orthorhombic Sr5In2As6 (No. 55) | r²SCAN+rVV10 | conduction-band effective mass along c 0.23 m0 | electron effective mass along [010] 0.23 m0 | a-axis electron effective mass 1.1 m0
hexagonal Mg4NiPtIn2 (No. 187) | DFT-r2SCAN | 3d-projected local density of states at the Fermi level per eV per nickel atom 0.43 | 5d-projected local density of states at the Fermi level per eV per platinum atom 0.15 | 5s-projected local density of states at the Fermi level per eV per indium atom 0.051 | 5p-projected local density of states at the Fermi level per eV per indium atom 0.62
AuSbTe (C2/c) | r²SCAN+rVV10 | K/μ 1.51 | speed of longitudinal sound waves 2.81 km/s | shear sound velocity 1.67 km/s | Debye sound velocity v_D 1.85 km/s | Debye temperature T_D 183 K | minimum lattice contribution to the thermal conductivity 0.38 W m⁻¹ K⁻¹
orthorhombic Cu2CdO3 (No. 59) | DFT-r2SCAN | E_hull 40 meV atom⁻¹ | cohesive energy of the solid 3.79 eV atom⁻¹ | density 6.73 g/cm³
triclinic NaTlP2O7 (No. 2) | DFT-r2SCAN | energy separation between the two highest valence bands 0.06 eV
cubic Hf4Fe7Ge6 (No. 229) | DFT-r2SCAN | 5d-projected local density of states at the Fermi level per eV per hafnium atom 0.27 | 3d-projected local density of states at the Fermi level per eV per iron atom 0.76 | 4s-projected local density of states at the Fermi level per eV per germanium atom 0.011 | 4p-projected local density of states at the Fermi level per eV per germanium atom 0.13
Ta2Ru3Pt3 (Pmmm) | DFT-r2SCAN | Im ε_inter at ħω = 0.5 eV 39 | Im ε_inter at ħω = 0.75 eV 32 | Im ε_inter at ħω = 1 eV 32 | Im ε_inter at ħω = 1.25 eV 28 | Im ε_inter at ħω = 1.5 eV 27 | Im ε_inter at ħω = 2 eV 39
tetragonal perovskite KNbO3 | DFT-r2SCAN | number of 3p electrons per potassium atom in filled states 6.0 | DOS-weighted average of E − E_VBM over occupied K 3p states -11.29 eV | number of 4d electrons per niobium atom in filled states 2.6 | DOS-weighted average of E − E_VBM over occupied Nb 4d states -3.69 eV | number of 2p electrons per oxygen atom in filled states 4.9 | DOS-weighted average of E − E_VBM over occupied O 2p states -2.33 eV
orthorhombic Hf3Ga3Al2 (No. 63) | DFT-r2SCAN | V_zz(Al) 1.40 ×10²¹ V/m² | quadrupole asymmetry parameter for aluminum 0.49 | size of the Al NMR quadrupolar coupling C_Q 4.97 MHz | highest-frequency Al NQR line 1.43 MHz
triclinic C6H13N3O2S (No. 2) | r²SCAN+rVV10 shifted to the HSE06 gap | direct-transition absorption onset at α = 1 × 10⁴ cm⁻¹ 5.52 eV | calculated absorption onset energy minus bandgap 0.06 eV | direct-transition absorption onset at α = 10 × 10⁴ cm⁻¹ 5.66 eV | direct contribution to the absorption coefficient at 589 nm 0.00 per μm | ideal solar cell efficiency for a 0.5 μm thick absorber with direct absorption only 0.0 %
Ba2Au3In4Sb (P-4m2) | DFT-r2SCAN | Bader partial charge averaged over Ba sites 1.31 e | Bader partial charge averaged over Au sites -1.10 e | Bader partial charge averaged over In sites 0.31 e | Bader partial charge averaged over Sb sites -0.58 e
Ti2AlC MAX phase (P63/mmc) | DFT-r2SCAN | mean Ti Bader volume 10.0 Å3 | mean Al Bader volume 22.5 Å3 | mean C Bader volume 12.9 Å3
tetragonal Y4Rh3Pd (No. 123) | DFT-r2SCAN | heat of formation -0.9 eV atom⁻¹
CsLiCu2I4 (I222) | r²SCAN+rVV10 | electron effective mass m* 0.63 m0
orthorhombic Ti4C2S (No. 63) | DFT-r2SCAN | Im ε_inter at ħω = 0.5 eV 64 | Im ε_inter at ħω = 0.75 eV 54 | Im ε_inter at ħω = 1 eV 38 | Im ε_inter at ħω = 1.25 eV 28 | Im ε_inter at ħω = 1.5 eV 22 | Im ε_inter at ħω = 2 eV 17
rhombohedral Fe3SnGe (No. 166) | DFT-r2SCAN | width of the hyperbolic region 0.00 eV | average interband ε₂ between 800 and 2500 nm 39